First-principles data

CH3NC(CH3)NC on Rh(111) by rev-vdW-DF2 → closest C(ads)–Rh(surf) contact 2.01 Å, closest N(ads)–Rh(surf) contact 2.06 Å, longest C–N bond in the adsorbed species 1.46 Å, C-C bond length of the adsorbed species 1.51 Å
C2H4 on the Al/Rh-terminated (110) surface of RhAl by rev-vdW-DF2 → closest C(ads)–Rh(surf) contact 2.23 Å, C–H bond length in the adsorbate 1.09 Å, C-C bond length of the adsorbed species 1.41 Å